{"compound": "orthorhombic Mg2PtO4", "space_group": "Imma, no. 74", "system": "neutral O vacancy (V_O) (next to 3 Mg and 1 Pt), cell size N_atoms = 28", "method": "LDA", "average outward breathing displacement of the defect's nearest neighbours [angstrom]": 0.007, "greatest distance moved by any host atom [angstrom]": 0.185}
{"compound": "monoclinic GeSi2N4", "space_group": "Cc, no. 9", "system": "neutral Ge vacancy (V_Ge), cell size N_atoms = 28", "method": "PBEsol", "average outward breathing displacement of the defect's nearest neighbours [angstrom]": 0.017, "greatest distance moved by any host atom [angstrom]": 0.104}